crystal, case, theory, remark, result
incoming C atom adsorbed on Ru(0001) with 3.9 O per nm² already on the surface, lateral cell area: 1.02 nm², rev-vdW-DF2, this method missed its lab check on clean surfaces, formation energy (against CH4(g) and H2(g)) 1.84 eV; change in adsorption energy from the clean surface (positive if weaker) 0.74 eV
cyclic adsorbate cyclo[CH(O)CH2CH2CHCHCH2CH2CH] on a Rh(111) slab, -, RPBE//rev-vdW-DF2, the same calculation in rev-vdW-DF2 missed its lab check, "formation energy (against H2O(g), CH4(g) and H2(g)) 10.50 eV"
adsorbed CHC(C)NCHC on Ni(111), -, RPBE//rev-vdW-DF2, the same calculation in rev-vdW-DF2 missed its lab check, "formation energy (against CH4(g), NH3(g) and H2(g)) 9.61 eV"
CH3CH2CH2CH/CoSi2(111) (Si-terminated), -, rev-vdW-DF2, this method missed its lab check, formation energy (against CH4(g) and H2(g)) 2.47 eV
O-vacancy defect in an a-In-Ga-O film composition of In:Ga = 3:1 (atomic), "average over 7 sites with 3 In + 1 Ga around the O site, E_F at the CBM, relative to ½O2", hybrid DFT (HSE06), a learned potential made the glass; not checked against measurements, formation energy (charge +2) 2.63 eV
WO2(C2H4)Cl adsorbed on W(110), -, RPBE//rev-vdW-DF2, "the same calculation in rev-vdW-DF2 missed its lab check; some starts fell apart, so it may be short-lived", "formation energy (against W(s), CH4(g), HCl(g), H2O(g) and H2(g)) -0.69 eV"
oxygen interstitial (O_i) in a-In-Ga-Zn-O with In:Ga:Zn = 2:1:3, "at a site where it rests at charge 0 as a peroxide ion, with O bonded to Zn at 2.14 Å, In at 2.27 Å, In at 2.34 Å, and O bonded to Zn at 2.06 Å, Zn at 2.07 Å, Ga at 2.23 Å, Fermi level at the conduction band minimum, against ½O2", DFT (r2SCAN), "a learned potential made the glass; not checked against measurements, and a related check on crystals missed; a single hole may be bound too weakly; one site in one model", formation energy (charge -1) 0.19 eV
Al(dmap)(CH3) adsorbed on Al/Ni-terminated NiAl(110), dmap: 1-dimethylamino-2-propoxide, RPBE//rev-vdW-DF2, the same calculation in rev-vdW-DF2 missed its lab check, "formation energy (against Al(s), CH4(g), H2O(g), NH3(g) and H2(g)) 4.64 eV"
adsorbed CCHCHCHC on Ir(211), -, rev-vdW-DF2, this method missed its lab check, formation energy (against CH4(g) and H2(g)) 4.28 eV
incoming H atom adsorbed on Mo(110) with 5.3 C per nm² already on the surface, lateral cell area: 1.12 nm², RPBE//rev-vdW-DF2, the same calculation in rev-vdW-DF2 missed its lab check on clean surfaces; the surface itself rearranges; the layer rearranges into a lower form than its reference, formation energy (against H2(g)) -0.72 eV; change in adsorption energy from the clean surface (positive if weaker) -0.14 eV
Al(N(CH3)2)(acac) adsorbed on Al/Sc-terminated Al3Sc(111), acac: acetylacetonate, r2SCAN+rVV10//rev-vdW-DF2, the same calculation in rev-vdW-DF2 missed its lab check, "formation energy (against Al(s), CH4(g), H2O(g), NH3(g) and H2(g)) 4.39 eV"
SiClF adsorbed on C54-TiSi2(111) with Si termination, -, rev-vdW-DF2, this method missed its lab check, "formation energy (against HF(g), SiH4(g), HCl(g) and H2(g)) -2.45 eV"
N on O's site in amorphous In-Ga-Zn oxide (In:Ga:Zn = 5:1:3), "at an O site originally bonded to Zn at 2.06 Å, In at 2.09 Å, In at 2.12 Å, In at 2.46 Å, Fermi level at the conduction band minimum, against ½N2 and ½O2", HSE06 (relaxed in HSE06), "a learned potential made the glass; not checked against measurements, and a related check on crystals missed; one site in one model", formation energy (charge +1) 5.35 eV; formation energy (charge 0) 4.60 eV; formation energy (charge -1) 4.17 eV
Al(N(CH3)2)3Cl* on CoAl(110) with mixed Al/Co termination, -, r2SCAN+rVV10//rev-vdW-DF2, the same calculation in rev-vdW-DF2 missed its lab check; the slab's lower magnetic state isn't used, "formation energy (against Al(s), CH4(g), NH3(g), HCl(g) and H2(g)) 1.75 eV"
Rh(acac) adsorbed on Al/Rh-terminated RhAl(110), acac: acetylacetonate, optB88-vdW//rev-vdW-DF2, the same calculation in rev-vdW-DF2 missed its lab check, "formation energy (against Rh(s), CH4(g), H2O(g) and H2(g)) 4.47 eV"
COOH/RuAl(100) (Al-terminated), -, RPBE//rev-vdW-DF2, the same calculation in rev-vdW-DF2 missed its lab check, "formation energy (against H2O(g), CH4(g) and H2(g)) 1.43 eV"